Simulation summary

Mg2CdHgTe4 [P3m1], +2% biaxial strain in the (0001) plane; DD-r2SCANH; computed electronic band gap 1.29 eV